Calculated properties

Task: estimate the DFT (r2SCAN) result for Hf₄N₃ (C2/m, no. 12).
Answer: ρ 13.58 g/cm^3, decomposition energy ΔE_d (compound minus competing phases) 43 meV per atom, cohesion energy 7.34 eV per atom and electronic density of states at the Fermi level N(E_F) 0.35 per eV per atom

Q: What does DFT (r2SCAN) give for MgNiSi₂ (P2₁/m, no. 11)?
A: The r2SCAN square-wire resistivity ρ (w = 8 nm, T = 300 K, any SOC correction included) is 18.3 uOhm cm, the Drude relaxation time at 300 K (r2SCAN, with any spin-orbit correction) is 13.1 fs, the electrical resistivity due to phonon scattering at 77 K in the Ziman approximation, using r2SCAN with any correction for spin-orbit interaction is 1.53 uOhm cm, the ħω_p (r2SCAN, incl. any SOC correction) is 5.45 eV, the temperature coefficient of the phonon-limited resistivity at 300 K (r2SCAN, with any spin-orbit correction) is 0.392 % per K and the ρ_max/ρ_min over directions (r2SCAN, SOC-corrected where applicable) is 4.48.

Q: What does DFT (r2SCAN) give for Ba₃Ag₂Au₃ (P6̄2m, no. 189)?
A: The r2SCAN logarithmically averaged phonon energy ħω_log is 6.5 meV and the λ⟨ω²⟩ is 13.07 meV².

Q: What does r2SCAN+U give for MnAlSiO₅ (Pnnm, no. 58)?
A: The formation enthalpy is -2.88 eV per atom.

Q: What does DFT (r2SCAN) give for the (001) surface of MnGaSn (I4/mmm)?
A: The E_surf is 0.76 J m⁻².

Q: What does an optimally tuned hybrid (PBE-based) give for CdInSbTe (R3m, no. 160)?
A: The tuned short-range exact-exchange admixture is 25.3 % and the spread of the Wannier function used for tuning is 4.64 Å².

Q: What does r2SCAN+U give for Ag₃V₂O₈ (P1̄, no. 2)?
A: The formation enthalpy is -1.33 eV per atom.

Task: estimate the hybrid DFT (HSE06) result for SrLa2BeO5 (Pna21).
Answer: computed direct gap E_g^dir 5.55 eV, ρ 6.36 g/cm^3 and decomposition energy ΔE_d (compound minus competing phases) -8 meV per atom